Simulation summary

MGGAC gives C25H23NSe (space group C2) a theoretical electronic band gap of 2.19 eV.
PBE0 predicts that PbCd5S4Se2 (space group P3m1) has a theoretical electronic band gap of 2.28 eV.
optPBE-vdW gives LuCuO2 (space group R-3m) a theoretical electronic band gap of 2.40 eV.
DFT-PBEsol gives Ba3Mg2Cu2As4 (space group P-3m1) a theoretical electronic band gap of 0.15 eV.
TASK gives Ag2CdZn3Ga2S8 (space group P1) (at a pressure of 6 GPa) a theoretical electronic band gap of 3.19 eV.
DFT-PBEsol gives Na5CuN2 (space group I4/mmm) (uniaxial strain ε = +1% along [001]) a theoretical electronic band gap of 0.00 eV.
HSE06+D3 predicts that C3Te8 (space group P-1) has a theoretical electronic band gap of 1.12 eV.
DFT (LDA) gives NiAg2Cu2Al5 (space group Cm) a theoretical electronic band gap of 0.00 eV.
DFT-HSE06 gives Bi2YInO6 (space group Pc) a theoretical electronic band gap of 4.18 eV.
DFT-HSE06 gives BaAl2HfO6 (space group R32) a theoretical electronic band gap of 4.79 eV.
r2SCANh predicts that Mg4Nb2Se9 (space group P6_3/m) has a theoretical electronic band gap of 1.93 eV.
r2SCAN+SOC predicts that SnTe2 (tin ditelluride) (space group Pa-3) (ε_biax = +3% in the (111) plane, all other strains zero) has a theoretical electronic band gap of 0.00 eV.